Simulation summary

Q: What does DFT (PBEsol) give for a free-standing 2D crystal of HAlO2 (-1.2% in-plane uniaxial strain perpendicular to the shortest lattice vector)?
A: The effective mass of electrons is 0.66 m_e.

Q: What does rev-vdW-DF2 give for SnMgO2 (Aem2)?
A: The effective mass of electrons is 0.40 m_e.

Q: What does DFT (LDA) give for MgAg2SiSe4 (No. 82) (with the lattice vectors of MgAg2SiS4)?
A: The effective mass of electrons is 0.14 m_e.

Q: What does DFT (LDA) give for Mo2S2SeTe (No. 156) (-2.4% equibiaxial strain in (0001))?
A: The effective mass of electrons is 0.44 m_e.

Task: estimate the DFT (LDA) result for Cd2ZnS2Se (No. 156) (+2.25% equibiaxial strain in (0001)).
Answer: effective mass of electrons 0.09 m_e

Q: What does mBJ give for MgGa2GeN4 (No. 25)?
A: The effective mass of electrons is 0.26 m_e.

Q: What does PBE+D3(BJ) give for LiCH3Se3 (No. 33)?
A: The effective mass of electrons is 4.29 m_e.

Q: What does DFT (PBE) give for Ag2LiScCl6 (No. 225) (pressure: 4.5 GPa)?
A: The effective mass of electrons is 0.34 m_e.

Q: What does DFT (PBEsol) give for TaNbO5 (No. 6) (-1.5% equibiaxial strain in (001))?
A: The effective mass of electrons is 0.72 m_e.

Q: What does DFT (PBEsol) give for GaIn6P7 (No. 160)?
A: The effective mass of electrons is 0.06 m_e.

Q: What does PBEsol+D3(BJ) give for Ga2BP3 (No. 44)?
A: The effective mass of electrons is 0.33 m_e.

Task: estimate the DFT (LDA) result for Ba3Sc2O5F2 (No. 139).
Answer: effective mass of electrons 0.63 m_e

Task: estimate the PBE+D3(BJ) result for Sb2Se3 (No. 62) (uniaxial strain ε = -1.5% along [001]) (remark: doubtful: the k-points may have missed a band edge, or a crossing of bands).
Answer: effective mass of electrons 0.22 m_e
In the lab, unstrained Sb2Se3 (Pnma) shows an electron mass of 2.2 m_e.

Q: What does DFT (LDA) give for Al2AsSb (P-4m2)?
A: The effective mass of electrons is 0.12 m_e.

Q: What does GFN1-xTB (tight binding) give for ordered Sn0.1Si0.9 (No. 82) (with the lattice vectors of GeSi9) (remark: doubtful)?
A: The effective mass of electrons is 0.40 m_e.

Task: estimate the AM05 result for ScZnInO4 (No. 160).
Answer: effective mass of electrons 0.27 m_e

Task: estimate the DFT (r2SCAN) result for GeC (P3m1) (-1.5% biaxial strain in the (0001) plane).
Answer: effective mass of electrons 0.71 m_e

Task: estimate the DFT (r2SCAN) result for Mg3Zn2Cd3Te8 (No. 6).
Answer: effective mass of electrons 0.14 m_e

Q: What does DFT (r2SCAN) give for BaSc2HfO6 (No. 155)?
A: The effective mass of electrons is 0.54 m_e.

Q: What does DFT (LDA) give for ordered Cd0.5Zn0.5S (No. 156) ((0001) plane strained biaxially by +3%, remaining dimensions unchanged)?
A: The effective mass of electrons is 0.11 m_e.

Task: estimate the DFT (r2SCAN) result for Ba3ZrTi2O9 (No. 38).
Answer: effective mass of electrons 0.77 m_e

Q: What does DFT (PBE) give for LiTaO3 (Pm-3m) (remark: doubtful)?
A: The effective mass of electrons is 0.42 m_e.

Q: What does PBEsol+U give for BaCaTi2O6 (No. 99) (with the lattice vectors of BaSrTi2O6) (remark: doubtful)?
A: The effective mass of electrons is 0.75 m_e.

Q: What does GFN1-xTB (tight binding) give for ordered Zr0.25Ti0.75O2 (No. 71) (remark: doubtful)?
A: The effective mass of electrons is 1.51 m_e.

Q: What does DFT (r2SCAN) give for HfSn2GeO8 (No. 35) (uniaxial strain ε = -1.5% along [100])?
A: The effective mass of electrons is 0.31 m_e.

Q: What does r2SCAN+rVV10 give for Pb2AlTaO6 (P4/mmm) (remark: doubtful)?
A: The effective mass of electrons is 0.44 m_e.

Task: estimate the DFT (PBE) result for MgS (No. 186).
Answer: effective mass of electrons 0.26 m_e

Task: estimate the DFT (r2SCAN) result for monoclinic HfO2 (No. 14).
Answer: effective mass of electrons 1.35 m_e

Task: estimate the r2SCAN+D3(BJ) result for YLuSe2F2 (No. 166) (+1.6% equibiaxial strain in (0001)).
Answer: effective mass of electrons 0.53 m_e

Task: estimate the LAK result for TiO2 (Fd-3m) (+1.2% biaxial strain in the (001) plane).
Answer: effective mass of electrons 1.05 m_e
In experiments on unstrained TiO2 (anatase, I41/amd), the electron mass is 1 m_e (smallest effective mass, slightly oxygen-deficient).

Task: estimate the DFT (PBEsol) result for Ga4AlBP6 (Cm).
Answer: effective mass of electrons 0.34 m_e

Q: What does DFT (PBEsol) give for ordered Al0.25Ga0.75P (No. 215) (+2.4% equibiaxial strain in (001))?
A: The effective mass of electrons is 0.31 m_e.